According to WC, the (110) PtLa surface [Fm3̄m, cubic] (16.8 Å thick film) has a density of states within about 0.2 eV of the Fermi energy of 0.599 states/eV per atom.
At the r2SCAN+rVV10 level, KNa2CrO4 [I-42m] shows a density of states within about 0.2 eV of the Fermi energy of 0.280 states/eV per atom, a DOS spin polarization near E_F of 100 % and a largest local magnetic moment (spin contribution) of 0.817 μB.
At the r2SCAN+D4 level, GaZnAu₂Sr [I4̄m2, tetragonal] shows a density of states within about 0.2 eV of the Fermi energy of 0.434 states/eV per atom.
According to r²SCAN, the (110) surface of Zr2InAl [P4/mmm] (6.5 Å film) has a density of states within about 0.2 eV of the Fermi energy of 0.875 states/eV per atom.
At the r²SCAN level, the (001) Nb₂Ta₉ surface [C2/m, monoclinic] (10.9 Å thick film) shows a density of states within about 0.2 eV of the Fermi energy of 1.279 states/eV per atom.
According to r²SCAN, the (101̄1) Al₂Mn₂V₃ surface [R3̄m, rhombohedral] (10.6 Å thick film) (remark: doubtful) has a density of states within about 0.2 eV of the Fermi energy of 0.614 states/eV per atom, a DOS spin polarization near E_F of 7.94 % and a largest local magnetic moment (spin contribution) of 3.991 μB.
At the HSE06 level, the (101̄0) WTaN surface [P31m, trigonal] (4.5 Å thick film) shows a density of states within about 0.2 eV of the Fermi energy of 0.732 states/eV per atom.
At the SCAN+rVV10 level, the (001) Al₂Mo surface [Cmcm, orthorhombic] (11.0 Å thick film) shows a density of states within about 0.2 eV of the Fermi energy of 0.566 states/eV per atom.